PBEsol on r²SCAN+rVV10 geometries run on perovskite-type BaTiO3 in which neodymium replaces 2 of the barium atoms and aluminum replaces 2 of the titanium atoms in 8 formula units, SG Cm, 1 SQS, stress = 0, pseudocubic a ≤ b ≤ c (remark: not checked against measurements) finished: mean Z*_aa(Nd) = 4.30 e, mean neodymium dynamical effective charge along the b axis = 4.09 e, mean Nd Born charge Z* parallel to the c axis = 4.09 e, mean Z*_aa(Ba) = 2.82 e, mean barium dynamical effective charge along the b axis = 2.86 e, mean Ba Born charge Z* parallel to the c axis = 2.86 e